Calculated properties

α-cristobalite SiO2(101) surface with 4.9 single silanol groups per nm², Hf atom (in Cl3HfMgO; bonded to O and 3 Cl) of the adsorbed product of the step Mg-O-H* + HfCl4 → Mg-O-HfCl3* + HCl (earlier: MgCp2 binds at O-H and loses Cp as CpH, then H2O replaces the grafted group's Cp with OH, releasing CpH), coverage = 0.61/nm2 | r²SCAN on r²SCAN+rVV10 geometries (remark: the product may have lower forms) | Hf Bader charge (ground state) 2.35 e | Hf Bader charge (core-hole state, incl. hole charge) 2.42 e | number of electrons gained by the adsorbate on core-hole formation from Bader analysis, which overestimates the charge transfer 0.07
gaseous RhCp(CO)2, name: dicarbonyl(cyclopentadienyl)rhodium | ωB97M-V//ωB97X-D3(BJ) | ΔE_relax (cation, neutral geometry → cation geometry) -0.34 eV
Mo (space group Im-3m), interstitial B, most stable site, B next to 6 Mo, B taken from B2H6 with release of H2 | r2SCAN meta-GGA (remark: this method missed its lab check on heats of solution) | heat of solution without zero-point correction 1.84 eV | dissolution energy including zero-point vibrational energy 1.52 eV
diamond-cubic Ge (space group Fd-3m), Ir on Ge's site, net spin 0 μB at charge +1 and 1 μB at charge 0 | DD-r²SCAN (remark: from an extrapolated curve; such barriers missed their lab check, and real ones can be far lower) | classical activation energy for hole capture at charge 0, from the CC diagram 0.13 eV